Simulation summary

cleavage of the Y–O bond by aqueous HF$_{2}$⁻ in the Y(OH)$_{2}$(H$_{2}$O)-OY(OH)$_{2}$(H$_{2}$O) cluster model of Y$_{2}$O$_{3}$, 3 further explicit waters, etchant at 1 mol/L, a path on which the metal first binds the new group by ωB97M-V/C-PCM//B3LYP-D4 (remark: this method missed its lab check; the metal has fewer neighbors than in many solids, so may react far more easily than its film; the metal may hold too few waters; ωB97M-V's barriers on metals are below measured ones; forms with a further bridge, which can be much lower, were left out) → common logarithm of the transition-state theory (TST) rate per bond per second in 1 molar etchant at 25 °C 2.4
isolated slab with 5 metal-atom layers built from bulk non-polar Pbcn HfO$_{2}$ in the (111) orientation, indexed on a 4.9 × 5.7 × 5.2 Å cell, at -1.5% biaxial strain, bare by r2SCAN on r2SCAN+rVV10 geometries (remark: not checked against measurements; it may have no barrier to the lower form; only metastable) → E$_{surf}$ (mean of both faces, relative to the equally strained crystal) 1.61 J m⁻², E$_{rel}$ (ref. bulk m-phase, P21/c, at zero strain) 584.5 meV per cation, size of the vacuum-level shift from one face to the other 0.15 eV
B_Si near the SiO$_{2}$/Si$_{3}$N$_{4}$ interface, 0.8 Å into the amorphous SiO2 from interface 2, at a site bonded to 1 N + 3 O by HISS (remark: one site in one model; shallow levels aren't counted) → equilibrium charge state for E$_{F}$ = E$_{VBM}$ of a-Si$_{3}$N$_{4}$ 0.00 e, q at E$_{F}$ = E$_{CBM}$ of amorphous Si$_{3}$N$_{4}$ -1 e
B atom migration along the coincidence-matched Cu(111)/TiN(111) heterointerface with Ti-terminated TiN, matched at 4:3 surface cells, rotated by 30°, TiN strained by -2.4% and -2.4% by DFT-PBEsol (remark: the same calculation in r2SCAN missed its lab check; an idealized interface) → boron interstitial migration energy in the [-101] direction 0.75 eV, boron interstitial migration energy in the [1-21] direction 0.75 eV
N substituting for O near the a-SiO$_{2}$/a-InGaZnO$_{4}$ interface, 1.3 Å into the amorphous InGaZnO4 from interface 1, at a site bonded to 1 Ga + 2 In by DFT-HSE06 (remark: one site in one model; a metastable level; the glass itself may hold the carrier; includes a wider rearrangement of the stack; a lower state of another sort isn't counted; not converged with the cell's size; an unsure charge correction; this method missed its lab check) → E$_{t}$ − E$_{v}$ (+5/+4), a-InGaZnO$_{4}$ 2.00 eV, (+5/+4) charge transition level below the CBM of amorphous InGaZnO$_{4}$ 0.62 eV, E$_{t}$ − E$_{v}$ (+5/+4), a-SiO$_{2}$ 2.38 eV, (+5/+4) charge transition level below the CBM of amorphous SiO$_{2}$ 5.10 eV
tetragonal GeO$_{2}$, Hg dopant on a Ge site (Hg$_\text{Ge}$), net spin 1 μB at charge +1 and 2 μB at charge 0 by DFT-r2SCAN (remark: one charge would lose its carrier to a band; this method missed its lab check) → donor level (+/0) above E$_{v}$ -0.06 eV, donor level (+/0) below E$_{c}$ 2.56 eV
Ta2C (space group P-3m1), N migration by the interstitial mechanism by RPBE on rescaled r2SCAN geometries (remark: not checked against measurements) → energy barrier to diffusion parallel to the (001) plane uncorrected for zero-point vibrations 2.33 eV, migration energy E$_{m}$ within the (001) plane including r2SCAN ZPE 2.32 eV
diamond(111), with one H on each top C atom, after replacing 9.1 H per nm² by Cl, removal of one surface atom as CCl2(g), 0.88 nm² cell by HSE06//r2SCAN+rVV10 (remark: not checked against measurements; an upper bound) → ΔE$_{removal}$ at the most favorable site found, with any ligands drawn from the surface 7.17 eV